Computed values

DFT-PBE gives a neutral Ga-on-Y antisite in YCoGa5 (space group P4/mmm) (28-atom cell) an electronic density of states near the Fermi level (within about 0.4 eV) of 0.396 states/eV per atom.
DFT-PBEsol predicts that In replacing Sn (InSn) in a sheet of SnO (25% In doping) (remark: doubtful: the average over energy may be far from the value at the Fermi level itself, and can even change the other way) has an electronic density of states near the Fermi level (within about 0.4 eV) of 0.356 states/eV per atom.
r²SCAN+rVV10 predicts that Nb replacing Ta (NbTa) in TaSnSe$_{4}$ (space group #164) (1/4 substitution) has an electronic density of states near the Fermi level (within about 0.4 eV) of 0.313 states/eV per atom.
rev-vdW-DF2 gives I replacing Se (ISe) (next to 3 Ta) in TaWSe$_{4}$ (space group #187) (1/16 substitution) an electronic density of states near the Fermi level (within about 0.4 eV) of 0.264 states/eV per atom.
DFT (LDA) gives a neutral C vacancy (VC) (site 1 of 2) in HfTa$_{2}$C$_{3}$ (space group #71) (30-atom simulation cell) an electronic density of states near the Fermi level (within about 0.4 eV) of 0.273 states/eV per atom.
DFT-PBE predicts that IrNiGe$_{2}$ (space group #31) has an electronic density of states near the Fermi level (within about 0.4 eV) of 0.252 states/eV per atom.
DFT-PBEsol predicts that a neutral Hf vacancy (site 1 of 2) in Hf3ZrN4 (space group Pmmm) (32-atom cell) has an electronic density of states near the Fermi level (within about 0.4 eV) of 0.286 states/eV per atom.
DFT-PBEsol gives Hf$_{4}$CN$_{3}$ (space group #65) an electronic density of states near the Fermi level (within about 0.4 eV) of 0.259 states/eV per atom.